According to AM05, cubic RbPbI3 (Pm-3m) has a calculated band-gap energy of 1.35 eV.

At the GLLB-SC level, monoclinic TiZr$_2$Pb$_3$O$_9$ (Cm, No. 8) (uniaxial strain ε = +2.25% along [001]) shows a calculated band-gap energy of 4.56 eV.

According to GW (G0W0 from LDA), tetragonal MgNaAs (P4/nmm, No. 129) (at p = 2 GPa) has a calculated band-gap energy of 1.89 eV.

According to GW (G0W0 from PBE), rhombohedral ordered GaSe$_{0.75}$S$_{0.25}$ (R3m, No. 160) has a calculated band-gap energy of 1.80 eV.

In the lab, unstrained SiC (phase not stated) shows a band gap of 3.23 eV (one of several polytypes). At the HSE06@PBE level, SiC (P3m1) (+1.2% biaxial strain in the (10-10) plane) shows a calculated band-gap energy of 2.52 eV.

At the PBEsol level, tetragonal Ba$_2$Na$_2$H$_3$F$_3$ (P-4m2, No. 115) (at p = 6 GPa) shows a calculated band-gap energy of 3.46 eV.

As measured, Si0.5Ge0.5 (alloy, amorphous) has an optical gap of 1.45 eV (film, hydrogenated a-Si,Ge:H, about 50 at.% Ge, glow discharge, Tauc plot). At the GW (G0W0 from PBEsol) level, orthorhombic ordered Si$_{0.5}$Ge$_{0.5}$ (Pmma, No. 51) shows a calculated band-gap energy of 0.77 eV.

According to revPBE+D3, monoclinic ordered Mg$_{0.375}$Cd$_{0.5}$Hg$_{0.125}$Se (Pm, No. 6) (-1% equibiaxial strain in (010)) has a calculated band-gap energy of 1.22 eV.

At the LDA level, trigonal ordered W$_{0.5}$Mo$_{0.5}$S$_{1.75}$Se$_{0.25}$ (P3m1, No. 156) (+2% biaxial strain in (0001), no Poisson relaxation) shows a calculated band-gap energy of 0.24 eV.

At the r²SCAN level, Ti2CN (R-3m) (+3% biaxial strain in the (0001) plane, other dimensions held) shows a calculated band-gap energy of 0.00 eV.

At the PBEsol level, hexagonal AlLuSc$_2$O$_6$ (P-6m2, No. 187) (at p = 1.5 GPa) shows a calculated band-gap energy of 3.45 eV.

At the r²SCAN level, orthorhombic Cu$_3$LaBa$_2$O$_7$ (Pmmm, No. 47) (+1% equibiaxial strain in (001)) shows a calculated band-gap energy of 0.00 eV.

When TiO2 (phase not stated) is measured, the band gap is 3.2 eV (pure). At the revPBE level, tetragonal TiO$_2$ (P4$_2$/nmc, No. 137) shows a calculated band-gap energy of 2.67 eV.

At the optB88-vdW level, GeSc2Te4 (I-4m2) shows a calculated band-gap energy of 0.30 eV.

According to LDA, trigonal Ga$_6$N$_3$P$_2$As (P3m1, No. 156) (+1.2% equibiaxial strain in (0001)) has a calculated band-gap energy of 0.00 eV.

According to PBE, tetragonal CuO (P4$_2$/mmc, No. 131) (uniaxial strain ε = +1.2% along [001]) has a calculated band-gap energy of 0.00 eV.